DFT results

bare Ru(0001), reaction HfCp2Me2 → C12H15Hf* + H* (by C-H scission; HfCp2Me2 = bis(cyclopentadienyl)dimethylhafnium) at a full inhibitor layer of butanal (bound by butanal → C4H7O* + ½ H2; 3.8 per nm²), 1.57 nm² cell
functional: r2SCAN+rVV10
remark: the inhibitors move aside, over an unknown barrier
reacting C-H distance at the transition state: 1.57 Å
reacting H-Ru distance at the transition state: 1.66 Å
reacting C-Ru distance at the transition state: 2.10 Å

bare W(110), reaction Hf(OiPr)4 → C12H27HfO4* + H* (by C-H scission; Hf(OiPr)4 = tetraisopropoxohafnium) at a full inhibitor layer of aniline (bound by aniline → C6H6N* + ½ H2; 2.7 per nm²), 1.48 nm² cell
functional: r2SCAN+rVV10
reacting C-H distance at the transition state: 1.45 Å
reacting H-W distance at the transition state: 2.13 Å
reacting C-W distance at the transition state: 2.90 Å